First-principles data

* Cu(CO)(PF6) (P2_13), (110) surface plane: r2SCAN+U+rVV10 E_surf 0.10 J m-2
* (110)-oriented CsCu2Br3 surface (Cmcm): r2SCAN+rVV10 E_surf 0.20 J m-2
* (110)-oriented orthorhombic PbHfO3 surface (Pbam): DFT (r2SCAN) E_surf 1.07 J m-2
* (11-22)-oriented Ti5Pt3 surface (P6_3/mcm): DFT (PBEsol) E_surf 2.16 J m-2
* NOF (Pnma), (101) surface: r2SCAN+rVV10 E_surf 0.15 J m-2
* Sc7B8O3 (P-6m2), (0001) surface: DFT (r2SCAN) E_surf 1.70 J m-2
* (101)-oriented Mg2Ti3Rh2AuIn3 surface (I-4m2): DFT (r2SCAN) (remark: may be polar) E_surf 1.44 J m-2
* (10-11)-oriented TlI3 surface (P-3c1): r2SCAN+rVV10 (remark: perhaps lowered by a distortion) E_surf 0.26 J m-2
* Ta2Nb6B (Cmcm), (061) surface: DFT (r2SCAN) E_surf 2.64 J m-2
* Mg4Pd5Sn4 (P-43m), (221) surface: DFT (PBEsol) E_surf 1.10 J m-2
* (112)-oriented Cu5HgSn2Te4Se4 surface (P-42m): DFT (r2SCAN) E_surf 0.37 J m-2
* Heusler Cu2HfAl (Fm-3m), (211) surface: DFT (PBEsol) E_surf 2.03 J m-2
* MgGa6Al5Nb3O24 (Cm), (110) surface: DFT (r2SCAN) E_surf 1.34 J m-2
* (0001)-oriented NaSnP surface (P6_3mc): r2SCAN+rVV10 (remark: may be polar) E_surf 0.77 J m-2
* (011)-oriented Cs2Li2TiO4 surface (P-1): DFT (r2SCAN) E_surf 0.38 J m-2
* (10-12)-oriented Zr4CN3 surface (P-3m1): DFT (r2SCAN) E_surf 2.12 J m-2
* (100)-oriented In2Ti2O7 surface (Fd-3m): DFT (r2SCAN) (remark: perhaps lowered by a distortion) E_surf 1.07 J m-2
* (001)-oriented AgScSe2 surface (I4_1/amd): DFT (r2SCAN) (remark: perhaps lowered by a distortion) E_surf 0.35 J m-2
* Mg3Cd5Sb8 (P1), (10-2) surface: r2SCAN+rVV10 (remark: may be polar) E_surf 0.63 J m-2
* CaZnNI (Pbca), (102) surface: r2SCAN+rVV10 E_surf 0.59 J m-2
* GeSiO4 (Cmmm), (110) surface: DFT (r2SCAN) E_surf 1.29 J m-2
* (120)-oriented ZrNb9 surface (P4/m): DFT (r2SCAN) E_surf 2.26 J m-2
* Sc2SnTe (R-3m), (10-17) surface: r2SCAN+rVV10 E_surf 0.89 J m-2
* (13-3)-oriented Mg2HgTe3 surface (Cc): r2SCAN+rVV10 E_surf 0.40 J m-2
* (110)-oriented Fr2Mg2(SO4)3 surface (P2_13): DFT (r2SCAN) (remark: perhaps lowered by a distortion) E_surf 0.65 J m-2
* (210)-oriented HgGaAlSiAs4 surface (P222): DFT (r2SCAN) E_surf 0.65 J m-2
* (22-1)-oriented LaBiO4 surface (C2/c): DFT (r2SCAN) E_surf 0.82 J m-2
* (010)-oriented TaAlSi surface (Fdd2): DFT (r2SCAN) E_surf 2.21 J m-2
* (102)-oriented Ag2InAlTe4 surface (I-4): DFT (r2SCAN) E_surf 0.34 J m-2
* (11-20)-oriented ZnMoN2 surface (P6_3mc): r2SCAN+rVV10 E_surf 2.82 J m-2
* Sn3GeO8 (Immm), (031) surface: DFT (r2SCAN) (remark: may be polar) E_surf 1.51 J m-2
* (10-2)-oriented LiBO2 surface (P2_1): DFT (r2SCAN) E_surf 0.30 J m-2